According to PBE0-D3(BJ), the gas-phase reaction CaBr2 → CaBr + Br (remark: not checked against measurements) has a BDE_298 of 418.8 kJ mol⁻¹ and a reaction entropy change at 298 K, 1 bar of 121 J/(mol K).
At the ωB97M(2)//PBE0-D3(BJ) level, the gas-phase reaction BiMe2(NH2) → BiMe2 + NH2 (remark: not checked against measurements) shows a BDE_298 of 239.8 kJ mol⁻¹.
At the ωB97M-V//PBE0-D3(BJ) level, the gas-phase reaction Cu(iPrCp)2 → Cu(iPrCp) + iPrCp (remark: not checked against measurements; the functionals disagree widely) shows a BDE_298 of 193.7 kJ mol⁻¹, a Gibbs free energy of reaction at 298 K and 1 bar of 132 kJ mol⁻¹, a Gibbs free energy of reaction at 500 K and 1 bar of 88 kJ mol⁻¹ and a Gibbs free energy of reaction at 700 K and 1 bar of 44 kJ mol⁻¹.
According to ωB97M(2)//PBE0-D3(BJ), the gas-phase reaction Mg(acac)2(NH2Me) → Mg(acac)2 + MeNH2 (acac: acetylacetonato) (remark: not checked against measurements) has a BDE_298 of 62.9 kJ mol⁻¹.
According to ωB97M(2)//PBE0-D3(BJ), the gas-phase reaction ScCp2(OMe) → ScCp2 + OMe (remark: not checked against measurements) has a BDE_298 of 448.9 kJ mol⁻¹.
At the r2SCAN-D4//PBE0-D3(BJ) level, the gas-phase reaction BiCl2(SMe) → BiCl2 + SMe (remark: not checked against measurements) shows a BDE_298 of 211.8 kJ mol⁻¹.
At the CCSD(T)//PBE0-D3(BJ) level, the gas-phase reaction B(OH)3 → B(OH)2 + OH (remark: not checked against measurements) shows a BDE_298 of 613.5 kJ mol⁻¹.
At the ωB97M-V//PBE0-D3(BJ) level, the gas-phase reaction Al(allyl)3 → Al(allyl)2 + allyl (remark: not checked against measurements) shows a BDE_298 of 276.1 kJ mol⁻¹, a Gibbs free energy of reaction at 298 K and 1 bar of 223 kJ mol⁻¹, a Gibbs free energy of reaction at 500 K and 1 bar of 185 kJ mol⁻¹ and a Gibbs free energy of reaction at 700 K and 1 bar of 147 kJ mol⁻¹.
At the CCSD(T)//PBE0-D3(BJ) level, the gas-phase reaction SiH3(OMe) → SiH2(OMe) + H shows a BDE_298 of 387.9 kJ mol⁻¹.
According to PBE0-D3(BJ), the gas-phase reaction MoO2F2 → MoO2F + F has a BDE_298 of 538.9 kJ mol⁻¹ and a reaction entropy change at 298 K, 1 bar of 152 J/(mol K).
According to ωB97M(2)//PBE0-D3(BJ), the gas-phase reaction InCpMe2 → InCpMe + Me (remark: not checked against measurements) has a BDE_298 of 253.0 kJ mol⁻¹.
At the CCSD(T)//PBE0-D3(BJ) level, the gas-phase reaction PMe2(nPr) → PMe2 + nPr shows a BDE_298 of 299.3 kJ mol⁻¹.
According to r2SCAN-D4//PBE0-D3(BJ), the gas-phase reaction Zr(OMe)4(OMe2) → Zr(OMe)4 + Me2O (remark: not checked against measurements) has a BDE_298 of 44.0 kJ mol⁻¹.
According to r2SCAN-D4//PBE0-D3(BJ), the gas-phase reaction CoF → Co + F has a BDE_298 of 450.7 kJ mol⁻¹.
According to ωB97M-V//PBE0-D3(BJ), the gas-phase reaction TaCl4(dmae) → TaCl4 + dmae (dmae: 2-dimethylaminoethoxo) (remark: not checked against measurements; unsure, as CCSD(T) disagrees) has a BDE_298 of 463.2 kJ mol⁻¹, a Gibbs free energy of reaction at 298 K and 1 bar of 395 kJ mol⁻¹, a Gibbs free energy of reaction at 500 K and 1 bar of 349 kJ mol⁻¹ and a Gibbs free energy of reaction at 700 K and 1 bar of 305 kJ mol⁻¹.
At the ωB97M(2)//PBE0-D3(BJ) level, the gas-phase reaction AuMe3(NMe3) → AuMe3 + NMe3 (remark: this method missed its lab check) shows a BDE_298 of 129.1 kJ mol⁻¹.
According to PBE0-D3(BJ), the gas-phase reaction InH2Ph → InH2 + Ph (remark: not checked against measurements) has a BDE_298 of 300.8 kJ mol⁻¹ and a reaction entropy change at 298 K, 1 bar of 162 J/(mol K).
At the ωB97M-V//PBE0-D3(BJ) level, the gas-phase reaction GaEtCl2 → GaEtCl + Cl (remark: not checked against measurements) shows a BDE_298 of 423.9 kJ mol⁻¹, a Gibbs free energy of reaction at 298 K and 1 bar of 380 kJ mol⁻¹, a Gibbs free energy of reaction at 500 K and 1 bar of 350 kJ mol⁻¹ and a Gibbs free energy of reaction at 700 K and 1 bar of 320 kJ mol⁻¹.
At the PBE0-D3(BJ) level, the gas-phase reaction MoO2(tBu-amd)2 → MoO(tBu-amd)2 + O (tBu-amd: N,N'-di-tert-butylacetamidinato) (remark: not checked against measurements; the functionals disagree widely) shows a BDE_298 of 494.4 kJ mol⁻¹ and a reaction entropy change at 298 K, 1 bar of 129 J/(mol K).
According to PBE0-D3(BJ), the gas-phase reaction ZrCl3(OtBu) → ZrCl3 + OtBu (remark: not checked against measurements) has a BDE_298 of 484.4 kJ mol⁻¹ and a reaction entropy change at 298 K, 1 bar of 172 J/(mol K).
According to r2SCAN-D4//PBE0-D3(BJ), the gas-phase reaction SiHF3 → SiHF2 + F has a BDE_298 of 663.3 kJ mol⁻¹.
At the PBE0-D3(BJ) level, the gas-phase reaction HfF3 → HfF2 + F (remark: not checked against measurements) shows a BDE_298 of 649.1 kJ mol⁻¹ and a reaction entropy change at 298 K, 1 bar of 128 J/(mol K).
According to r2SCAN-D4//PBE0-D3(BJ), the gas-phase reaction Fe(allyl)2 → Fe(allyl) + allyl (remark: not checked against measurements; a ground state's spin is unsure) has a BDE_298 of 344.3 kJ mol⁻¹.
At the ωB97M(2)//PBE0-D3(BJ) level, the gas-phase reaction InHEt2 → InEt2 + H (remark: not checked against measurements) shows a BDE_298 of 295.6 kJ mol⁻¹.